Relaxed structures from a DFT study of Cr on Ga's site at the perfect screw dislocation in GaAs (F-43m)

They can include metastable forms and reference structures, such as a clean host or a free molecule. Learned potentials proposed many of the starting structures, and made any amorphous part.

The defect in the dipole's cell (As288CrGa287, charge +1, net moment 4 μB), relaxed in r2SCAN:
576
Lattice="21.2493 -19.6576 2.0034 20.655 19.6576 -2.0062 0 0 16.0337" pbc="T T T"
Ga 30.109 10.237 -0.971
As 13.842 9.348 -0.755
As 27.779 9.465 -0.752
Ga 13.836 6.892 -0.68
As 25.461 6.196 -0.564
Ga 16.156 10.181 -0.602
Ga 23.122 10.265 -0.569
As 16.156 12.636 -0.569
Ga 25.432 13.559 -0.594
As 18.508 6.125 -0.508
Ga 20.816 6.969 -0.491
As 20.81 9.422 -0.533
As 23.116 12.719 -0.509
Ga 18.465 13.477 -0.477
Ga 18.534 3.674 -0.362
As 18.442 15.929 -0.33
Ga 20.741 16.785 -0.297
Ga 40.725 0.396 0.026
As 20.665 19.233 -0.03
Ga 5.792 0.482 0.115
As 25.711 -3.656 0.396
Ga 14.124 -2.955 0.386
As 5.689 2.921 0.39
Ga 28.04 -2.852 0.484
Ga 35.92 3.59 0.475
Ga 8.004 3.694 0.624
As 11.856 -3.883 0.697
As 33.592 2.734 0.725
As 8.01 6.162 0.736
As 30.41 -6.93 0.835
Ga 11.814 -6.297 0.776
Ga 31.299 6.951 0.904
As 10.337 9.405 0.979
As 31.29 9.408 0.982
As 9.462 -6.968 1.121
Ga 10.33 6.941 1.062
Ga 32.711 -6.086 1.164
As 32.691 -3.569 1.224
As 28.955 6.215 1.209
Ga 12.663 10.193 1.191
As 12.726 2.783 1.331
Ga 28.884 3.781 1.267
Ga 26.614 10.284 1.29
As 15.016 6.091 1.369
Ga 24.292 7.005 1.45
As 17.325 9.378 1.418
As 24.295 9.458 1.42
As 26.618 12.743 1.363
Ga 14.978 13.48 1.405
Ga 7.044 -2.768 1.529
Ga 35.033 -2.811 1.54
Ga 15.028 3.634 1.519
As 21.985 6.159 1.523
Ga 17.329 6.923 1.472
Ga 19.637 10.218 1.471
As 19.629 12.671 1.52
Ga 21.937 13.516 1.52
As 4.744 -3.64 1.585
As 26.61 2.942 1.582
As 10.715 -0.569 1.663
As 19.705 2.85 1.679
Ga 22.001 3.708 1.663
As 21.905 15.967 1.677
As 34.932 -0.35 1.865
Ga 12.947 0.368 1.92
Ga 26.635 0.519 1.93
As 17.501 -0.454 2.026
As 24.385 -0.395 1.998
Ga 2.286 0.437 2.005
Ga 19.79 0.404 1.972
Ga 37.257 0.382 2.047
As 6.963 -0.334 2.097
As 20.003 -16.811 2.302
Ga 22.306 -15.957 2.313
As 22.206 -3.689 2.296
Ga 17.571 -2.905 2.278
Ga 24.51 -2.843 2.337
As 19.925 -6.989 2.447
As 15.271 -3.754 2.407
As 37.178 2.827 2.403
Ga 4.534 3.727 2.411
As 22.283 -13.502 2.45
Ga 17.621 -12.751 2.5
Ga 24.595 -12.667 2.522
As 17.619 -10.29 2.548
Ga 19.934 -9.448 2.497
Ga 15.281 -6.207 2.543
Ga 22.236 -6.147 2.452
As 15.301 -13.594 2.603
As 24.593 -10.207 2.552
As 26.91 -6.909 2.613
As 29.257 -3.628 2.637
Ga 10.614 -2.915 2.616
Ga 26.907 -9.369 2.683
As 9.176 3.011 2.725
Ga 12.968 -9.479 2.763
As 12.97 -7.029 2.776
Ga 29.242 -6.113 2.791
Ga 32.517 3.703 2.763
As 32.465 6.146 2.868
Ga 30.113 10.248 3.04
Ga 9.079 0.606 3.071
As 11.522 6.108 3.133
As 33.915 -7.004 3.163
Ga 8.291 -6.099 3.19
As 30.139 3.033 3.226
Ga 11.524 3.64 3.23
As 13.83 9.384 3.247
Ga 31.56 -2.925 3.33
Ga 13.839 6.921 3.326
Ga 27.778 7.007 3.26
As 27.785 9.46 3.262
As 8.317 -3.63 3.364
Ga 16.149 10.198 3.396
Ga 23.118 10.257 3.44
As 16.144 12.657 3.421
Ga 25.428 13.55 3.407
As 36.213 -3.715 3.522
As 18.501 6.111 3.499
As 25.46 6.2 3.451
Ga 20.809 6.96 3.518
As 20.807 9.413 3.474
As 23.115 12.71 3.497
Ga 18.459 13.485 3.528
Ga 3.549 -2.834 3.648
As 16.215 2.809 3.583
Ga 18.523 3.657 3.648
Ga 25.451 3.756 3.596
Ga 38.527 -2.898 3.689
As 23.165 2.89 3.69
As 18.434 15.938 3.675
Ga 20.736 16.791 3.714
Ga 29.866 0.757 3.859
As 38.491 -0.45 3.97
As 3.393 -0.395 3.991
As 20.957 -0.426 3.996
As 27.779 -0.385 3.995
Ga 16.263 0.371 3.969
Ga 23.227 0.443 3.966
Ga 33.972 0.428 4.039
Ga 40.774 0.406 4.012
As 20.66 19.239 3.999
As 13.938 -0.484 4.072
Ga 5.658 0.437 4.077
As 23.48 -16.773 4.292
Ga 18.83 -15.989 4.336
As 18.738 -3.728 4.297
Ga 21.035 -2.875 4.268
Ga 18.762 -6.182 4.445
As 25.685 -3.651 4.413
Ga 14.08 -2.928 4.392
As 5.71 2.905 4.399
As 18.805 -13.536 4.481
As 25.762 -13.477 4.533
Ga 21.117 -12.697 4.463
As 21.106 -10.241 4.504
Ga 23.42 -9.406 4.54
As 16.454 -7.022 4.533
As 23.408 -6.947 4.483
Ga 28.004 -2.851 4.525
As 31.75 -0.593 4.457
Ga 36.005 3.647 4.469
Ga 16.46 -9.475 4.569
Ga 25.723 -6.116 4.575
Ga 14.151 -12.754 4.652
Ga 28.075 -12.66 4.703
As 14.146 -10.305 4.719
As 28.077 -10.206 4.709
As 11.746 -3.664 4.682
As 33.687 2.817 4.665
Ga 7.997 3.829 4.684
Ga 11.761 -6.148 4.776
As 7.987 6.25 4.76
Ga 30.404 -9.433 4.935
As 30.415 -6.974 4.853
Ga 31.285 6.965 4.929
As 10.34 9.406 4.991
As 31.285 9.417 4.997
As 9.452 -6.947 5.137
Ga 10.333 6.948 5.069
Ga 32.769 -6.299 5.175
As 32.818 -3.875 5.249
As 28.957 6.186 5.234
Ga 12.668 10.173 5.237
Ga 26.603 10.288 5.293
As 12.718 2.733 5.369
Ga 28.916 3.738 5.359
As 15.008 6.074 5.371
As 17.321 9.374 5.413
As 24.289 9.455 5.43
As 26.602 12.739 5.372
Ga 14.99 13.441 5.43
Ga 7.063 -2.811 5.504
Ga 15.024 3.609 5.533
As 21.981 6.158 5.532
Ga 17.323 6.916 5.475
Ga 24.287 7.004 5.465
Ga 19.635 10.217 5.476
As 19.631 12.673 5.521
Ga 21.942 13.52 5.524
As 4.75 -3.656 5.585
Ga 35.096 -2.939 5.563
As 26.615 2.923 5.602
Ga 9.042 0.553 5.676
As 19.702 2.85 5.687
Ga 21.998 3.707 5.676
As 21.916 15.974 5.678
As 35.157 -0.489 5.932
Ga 19.779 0.402 5.95
As 17.499 -0.461 5.973
As 6.834 -0.391 6.029
As 24.361 -0.396 6.013
Ga 37.405 0.383 6.028
Ga 26.622 0.488 5.964
Ga 12.852 0.327 6.135
Ga 2.294 0.438 6.054
As 20.012 -16.805 6.302
Ga 22.313 -15.96 6.316
As 22.197 -3.691 6.312
Ga 17.561 -2.909 6.274
As 15.263 -3.761 6.388
Ga 24.494 -2.84 6.36
As 37.204 2.815 6.403
Ga 4.533 3.725 6.394
As 22.288 -13.505 6.456
Ga 17.637 -12.729 6.511
Ga 24.599 -12.669 6.532
Ga 19.938 -9.44 6.51
As 19.924 -6.984 6.461
Ga 15.279 -6.214 6.538
Ga 22.234 -6.146 6.465
As 15.322 -13.557 6.622
As 17.625 -10.274 6.562
As 24.588 -10.214 6.56
As 26.897 -6.941 6.616
As 29.232 -3.684 6.626
Ga 12.964 -9.478 6.74
Ga 26.906 -9.4 6.687
As 12.961 -7.025 6.725
As 9.169 2.865 6.659
Ga 29.221 -6.147 6.792
Ga 10.612 -3.016 6.829
Ga 32.446 3.649 6.794
As 32.463 6.111 6.863
As 31.693 -0.635 6.994
As 10.698 -0.592 7.086
As 11.506 6.097 7.139
Ga 30.105 10.243 7.055
As 33.923 -7.034 7.241
Ga 8.27 -6.108 7.211
Ga 31.583 -3.067 7.161
Ga 11.477 3.635 7.206
As 30.122 2.869 7.298
Ga 13.836 6.885 7.335
Ga 27.761 7.029 7.253
As 13.842 9.338 7.261
As 27.774 9.472 7.259
As 8.274 -3.652 7.404
Ga 16.158 10.167 7.406
Ga 23.119 10.267 7.448
As 16.161 12.617 7.432
Ga 25.43 13.562 7.42
As 18.505 6.126 7.508
As 25.457 6.19 7.458
Ga 20.813 6.969 7.527
As 20.807 9.423 7.483
As 23.114 12.721 7.508
Ga 18.466 13.472 7.537
As 36.232 -3.764 7.57
Ga 3.564 -2.825 7.649
As 16.236 2.817 7.6
Ga 25.462 3.74 7.617
Ga 38.532 -2.91 7.709
As 23.163 2.89 7.701
Ga 18.531 3.674 7.656
As 18.448 15.925 7.685
Ga 20.745 16.783 7.719
Ga 33.857 0.333 7.874
As 38.482 -0.464 8.016
As 3.491 -0.383 8.012
As 20.913 -0.422 8.007
As 27.767 -0.403 7.979
Ga 16.428 0.382 7.973
Ga 23.194 0.443 7.975
Ga 40.757 0.402 8.042
As 20.662 19.23 7.998
As 14.189 -0.505 8.059
Ga 5.793 0.48 8.134
As 23.477 -16.769 8.305
Ga 18.848 -15.988 8.346
As 18.718 -3.723 8.305
Ga 21.016 -2.872 8.277
Ga 29.973 0.563 8.288
As 25.687 -3.669 8.414
Ga 14.125 -2.955 8.403
As 5.686 2.919 8.409
As 18.812 -13.536 8.488
As 25.764 -13.477 8.545
Ga 21.122 -12.699 8.47
As 21.108 -10.244 8.512
Ga 23.42 -9.41 8.55
As 16.44 -7.015 8.544
As 23.406 -6.955 8.491
Ga 18.751 -6.178 8.455
Ga 27.995 -2.828 8.503
Ga 35.991 3.61 8.461
Ga 16.45 -9.471 8.581
Ga 25.719 -6.126 8.579
As 33.677 2.733 8.633
Ga 8.001 3.689 8.643
Ga 14.138 -12.742 8.664
Ga 28.071 -12.642 8.747
As 14.127 -10.281 8.728
As 28.075 -10.193 8.736
As 11.856 -3.882 8.714
Ga 11.814 -6.296 8.795
As 8.007 6.155 8.755
Ga 30.408 -9.431 8.949
As 30.408 -6.967 8.86
Ga 31.292 6.959 8.93
As 10.334 9.389 9.001
As 31.294 9.415 9.005
As 9.461 -6.963 9.142
Ga 10.327 6.929 9.082
Ga 32.728 -6.195 9.197
As 28.942 6.256 9.222
Ga 12.666 10.157 9.222
As 32.736 -3.723 9.268
As 12.725 2.783 9.349
Ga 28.95 3.834 9.285
Ga 26.608 10.295 9.301
As 15.014 6.092 9.389
As 17.322 9.379 9.436
As 24.292 9.462 9.436
As 26.616 12.751 9.377
Ga 14.992 13.414 9.422
Ga 7.043 -2.768 9.547
Ga 15.026 3.634 9.538
As 21.982 6.161 9.541
Ga 17.328 6.924 9.489
Ga 24.289 7.01 9.466
Ga 19.634 10.218 9.489
As 19.626 12.672 9.539
Ga 21.934 13.517 9.537
As 4.742 -3.639 9.601
Ga 35.063 -2.946 9.569
As 26.663 2.909 9.596
As 10.715 -0.568 9.68
As 19.701 2.853 9.699
Ga 21.997 3.708 9.683
As 21.901 15.967 9.697
As 34.96 -0.504 9.894
Ga 12.948 0.369 9.938
Ga 26.612 0.444 9.938
As 17.496 -0.453 10.049
As 24.345 -0.397 10.013
Ga 2.284 0.436 10.029
Ga 19.782 0.407 10
Ga 37.267 0.366 10.018
As 6.962 -0.334 10.117
As 20.014 -16.808 10.317
Ga 22.315 -15.955 10.331
As 22.193 -3.695 10.312
Ga 17.569 -2.904 10.299
As 15.27 -3.752 10.426
Ga 24.49 -2.84 10.351
As 37.177 2.806 10.413
Ga 4.53 3.725 10.432
As 22.285 -13.502 10.468
Ga 17.631 -12.745 10.516
Ga 24.595 -12.669 10.54
Ga 19.934 -9.447 10.515
As 19.921 -6.991 10.465
Ga 22.23 -6.149 10.469
As 15.314 -13.584 10.616
As 17.621 -10.287 10.566
As 24.59 -10.211 10.569
As 26.904 -6.919 10.625
Ga 15.282 -6.206 10.562
As 29.256 -3.647 10.62
Ga 10.615 -2.913 10.633
Ga 26.903 -9.375 10.7
As 9.175 3.01 10.744
Ga 12.97 -9.475 10.783
As 12.971 -7.026 10.796
Ga 29.231 -6.119 10.797
Ga 30.025 0.621 10.843
Ga 32.496 3.636 10.777
As 32.485 6.101 10.858
Ga 9.079 0.606 11.089
Ga 30.115 10.254 11.058
As 33.923 -7.053 11.207
Ga 8.29 -6.094 11.209
As 30.135 3.017 11.238
Ga 11.523 3.638 11.25
As 11.522 6.106 11.155
Ga 31.58 -2.985 11.29
Ga 27.766 7.044 11.262
As 13.831 9.378 11.282
As 27.78 9.488 11.275
As 8.317 -3.626 11.383
Ga 13.839 6.917 11.352
Ga 16.151 10.189 11.425
Ga 25.427 13.55 11.426
As 36.246 -3.802 11.538
As 18.499 6.115 11.518
As 25.462 6.198 11.459
Ga 20.808 6.962 11.535
As 20.805 9.416 11.492
Ga 23.117 10.259 11.456
As 16.144 12.644 11.459
As 23.113 12.712 11.515
Ga 18.456 13.483 11.55
As 16.213 2.811 11.603
Ga 25.47 3.746 11.569
Ga 38.53 -2.912 11.706
Ga 3.547 -2.835 11.667
As 23.175 2.893 11.703
Ga 18.52 3.66 11.666
As 18.427 15.936 11.702
Ga 20.728 16.79 11.735
As 27.941 -0.327 11.921
As 38.445 -0.465 11.988
As 3.39 -0.397 12.013
As 20.961 -0.423 12.023
Ga 33.988 0.316 12.047
Ga 16.262 0.373 11.992
Ga 23.233 0.447 11.987
Ga 40.738 0.395 12.032
As 20.64 19.237 12.017
As 31.735 -0.614 12.059
As 13.937 -0.483 12.091
Ga 5.656 0.437 12.096
As 23.476 -16.774 12.315
As 18.739 -3.728 12.317
Ga 21.037 -2.873 12.288
Ga 18.832 -16.002 12.354
As 25.696 -3.642 12.409
Ga 14.081 -2.926 12.412
As 5.709 2.905 12.418
As 18.803 -13.545 12.498
Ga 21.115 -12.701 12.481
As 21.105 -10.244 12.521
As 23.411 -6.945 12.497
Ga 18.763 -6.182 12.464
Ga 27.997 -2.774 12.463
Ga 35.999 3.62 12.491
As 25.758 -13.479 12.552
Ga 16.462 -9.477 12.588
Ga 23.419 -9.405 12.557
As 16.456 -7.023 12.551
Ga 25.725 -6.106 12.584
Ga 14.156 -12.762 12.667
Ga 28.072 -12.663 12.721
As 14.15 -10.311 12.735
As 28.072 -10.211 12.726
As 11.747 -3.661 12.7
As 33.702 2.742 12.662
Ga 7.997 3.83 12.703
Ga 11.762 -6.144 12.794
As 7.987 6.253 12.778
As 30.403 -6.981 12.863
Ga 31.299 6.95 12.921
Ga 30.397 -9.436 12.951
As 10.337 9.414 13.009
As 31.294 9.407 13.004
Ga 10.332 6.954 13.088
As 9.454 -6.942 13.156
Ga 32.753 -6.308 13.196
As 32.802 -3.895 13.247
As 28.953 6.232 13.223
Ga 28.916 3.8 13.265
Ga 12.661 10.191 13.263
Ga 26.603 10.289 13.315
As 12.719 2.733 13.388
As 15.01 6.074 13.394
As 17.323 9.376 13.442
As 24.29 9.455 13.445
As 26.602 12.74 13.393
Ga 35.101 -3.018 13.539
Ga 7.063 -2.81 13.521
As 21.983 6.16 13.548
Ga 17.324 6.918 13.498
Ga 24.29 7.003 13.47
Ga 19.636 10.219 13.495
As 19.63 12.674 13.542
Ga 14.982 13.451 13.465
Ga 21.942 13.521 13.543
As 4.749 -3.656 13.603
As 26.636 2.941 13.591
Ga 15.024 3.61 13.554
Ga 9.043 0.554 13.694
As 19.704 2.851 13.702
Ga 22 3.709 13.681
As 21.914 15.975 13.697
Ga 26.708 0.498 13.871
As 35.08 -0.636 13.975
As 17.504 -0.46 13.994
As 6.835 -0.39 14.046
As 24.43 -0.386 14.013
Ga 19.784 0.404 13.972
Ga 37.305 0.322 14.058
Ga 2.279 0.436 14.071
Ga 12.85 0.328 14.154
As 19.994 -16.816 14.33
Ga 22.299 -15.967 14.339
As 22.215 -3.683 14.327
Ga 17.564 -2.908 14.293
As 15.266 -3.76 14.406
Ga 24.52 -2.834 14.362
As 37.153 2.773 14.443
Ga 4.53 3.727 14.411
As 22.282 -13.51 14.476
Ga 17.633 -12.739 14.529
Ga 19.938 -9.441 14.527
As 19.93 -6.984 14.478
Ga 22.241 -6.142 14.48
As 31.694 -0.545 14.533
As 15.32 -13.577 14.636
Ga 24.594 -12.67 14.55
As 17.625 -10.281 14.58
As 24.587 -10.213 14.577
As 26.899 -6.933 14.627
Ga 15.281 -6.213 14.556
As 29.216 -3.661 14.59
Ga 26.905 -9.394 14.702
As 12.964 -7.024 14.741
As 9.17 2.867 14.675
Ga 12.968 -9.477 14.754
Ga 29.219 -6.125 14.795
Ga 10.612 -3.015 14.846
Ga 32.52 3.63 14.806
As 32.471 6.101 14.865
Ga 31.536 -2.952 15.082
As 10.697 -0.591 15.105
Ga 8.27 -6.106 15.228
Ga 29.777 0.66 15.248
As 30.11 3.023 15.245
Ga 11.478 3.639 15.224
As 11.507 6.102 15.155
As 33.91 -7.009 15.269
Ga 27.772 7.02 15.27
As 8.274 -3.651 15.422
As 36.207 -3.757 15.606
As 16.239 2.816 15.617
Ga 25.452 3.749 15.588
Ga 38.509 -2.909 15.734
Ga 3.563 -2.826 15.667
As 23.164 2.89 15.708
Cr 33.718 0.378 15.841
As 38.444 -0.464 16.047
As 3.49 -0.383 16.024
As 20.946 -0.419 16.019
As 27.8 -0.402 16.036
Ga 16.427 0.381 15.99
Ga 23.239 0.443 15.977
As 14.188 -0.506 16.076
As 23.473 -16.77 16.324
As 18.729 -3.72 16.321
Ga 21.03 -2.869 16.291
Ga 18.804 -16.014 16.374
As 18.798 -13.555 16.508
Ga 21.11 -12.708 16.488
As 21.106 -10.249 16.529
As 23.413 -6.95 16.508
Ga 18.756 -6.176 16.47
As 25.766 -13.473 16.562
Ga 16.452 -9.471 16.597
Ga 23.419 -9.409 16.567
As 16.444 -7.014 16.56
Ga 25.729 -6.118 16.594
Ga 14.143 -12.744 16.678
As 14.129 -10.282 16.742
Ga 28.073 -12.632 16.764
As 28.08 -10.179 16.751
Ga 30.413 -9.404 16.963
